Computed values

[PBEsol ΔSCF on r²SCAN+rVV10 geometries] bare Ru(0001), C atom (in C3H9Si; bonded to 3 H and Si) of reacted SiHMe3 (split into C3H9Si (on Ru) and H (on Ru)), coverage 0.99 per nm² (remark: its lab check passed, but had no case like this; other products may be lower): BE(C 1s) relative to the Fermi edge with single-line experimental calibration = 283.60 eV
[r²SCAN + T-matrix and Boltzmann transport] diamond cubic Si (Fd-3m), Y on Si's site, charge -1, Y relaxed off the site, no free-carrier scattering, 1e20 defects/cm³ (remark: this method missed its lab check on dopants that give free carriers; rough, as an atom is too loosely held to be harmonic): reduction in lattice thermal conductivity at 300 K = 77 %, defect contribution to the thermal resistivity at 300 K = 20 m K/kW
[DD-PBE0 on HSE06 geometries] 4H-silicon carbide (P6_3mc), C-site F, 4H polytype, charge 0, spin 1/2, on the quasi-cubic site of C, about Cs symmetry, nucleus: C with 4 Si at 1.83 to 1.89 Å, 1.83 Å from the atom with the most spin, mean of 2 alike: isotropic HFCC for ¹³C = 21.2 MHz, b(¹³C) (where A∥ = a + 2b) = 2.25 MHz, ∫(ρ↑ − ρ↓) dV over the atom's Voronoi cell = 0.031 electrons
[r²SCAN+rVV10] ZrF4 (bulk) (C2/c), etch reaction ZrF4(s) + CF3COOH(g) → ZrF3(CF3COO)(g) + HF(g): overall reaction energy per removed atom = 2.85 eV
[RPBE//r²SCAN+rVV10] bare Pt(111), reaction Mo(NtBu)2(NMe2)2 → Mo(NtBu)2(NMe2)* + NMe2* (Mo(NtBu)2(NMe2)2 = bis(tert-butylimido)bis(dimethylamido)molybdenum), 1.07 nm² cell (remark: not checked against measurements; its electronic state is in doubt): reaction energy from the separated reactants to the adsorbed products, with the surface annealed = 0.86 eV
[r²SCAN-D4//ωB97X-D3(BJ)] gaseous SnF2(NH2), name: amidodifluorotin (remark: not checked against measurements; a structure keeps a stray imaginary mode): IP_ad = 8.94 eV
[LDA] wurtzite AlN with P on 8.33% of the anion sites, stress-free, Al48P4N44 cell: static k value perpendicular to the c-axis at fixed strain = 8.82, εzz (static, z ∥ c) at constant strain = 11.19
[PBEsol ΔSCF on r²SCAN+rVV10 geometries] amorphous Al2O3 surface at a coverage of 7.2 OH per nm², Ta atom (in C10H31N5Ta; bonded to 5 N, and to O of the surface) of reacted Ta(NMe2)5 (turned into C10H31N5Ta (with H from the slab, on O)), 0.45 nm⁻² coverage (remark: not checked against measurements; one small patch, and a learned potential made the glass; the surface is metastable, as it has a lower form; other products may be lower; less sure for a transition metal in a compound): core-level Ta 4f7/2 binding-energy shift (relative to Ta bonded to 5 N in gaseous Ta(NMe2)5) = 0.38 eV
[CCSD(T)//ωB97X-D3(BJ)] the gas-phase dissociative ionization e⁻ + WOCl → WCl + O⁺ + 2 e⁻ (remark: not checked against measurements; a large triples correction): thermodynamic threshold energy at 0 K = 21.12 eV
[transition-state theory on r²SCAN+rVV10] organosilicate glass (SiCOH) with 25% of the bridging O atoms replaced by CH2 (Si32C16O48H32 supercell), reaction Si-C + HF → Si-F + H-C of one molecule with one Si-C bond, for one 1.87 Å Si–C bond selected for low product energy, attacked Si coordinated by 2 O and 2 C, leaving C by 2 H and 2 Si, at 107°, 111° and 116° to the breaking bond (remark: not checked against measurements; the glass is a bond-switching model; no tunnelling or back reaction): log₁₀(k0/s⁻¹) at 900 °C, with the zero-point term absorbed into the prefactor k0 = 12.6
[r²SCAN with HSE06 band edges] diamond-cubic germanium (Fd-3m), Br at a substitutional site, at the chemical-potential limit giving the lowest formation energy, Δμ(Br) = -1.08 eV, Δμ(Ge) = 0 eV (elemental references) (remark: an unsure finite-size correction; the defect may not keep this charge in a larger cell; not checked against measurements): formation energy at the VBM for charge state +3 = 3.96 eV
[scalar-relativistic ωB97M-V] an isolated pair of neutral Cl and Pb atoms, lowest electronic state found, relative to the separate atoms (remark: not checked against measurements; lacks spin-orbit coupling, which matters here): pair potential V(r) at r = 1 Å = 167.1 eV, pair potential V(r) at r = 1.1 Å = 110.7 eV, pair potential V(r) at r = 1.2 Å = 74.07 eV, pair potential V(r) at r = 1.3 Å = 49.34 eV, pair potential V(r) at r = 1.4 Å = 32.29 eV, pair potential V(r) at r = 1.5 Å = 20.47 eV